Crystal, Symmetry, Method, States at the Fermi level [per eV per atom]
CaGa2, #194, DFT-r2SCAN, 0.092
Sr2Ni5Ge4, #69, DFT-r2SCAN, 0.68
Nb4InC2S, #187, DFT-r2SCAN, 0.35
In4PbBi3, I4/mcm, r²SCAN+rVV10, 0.41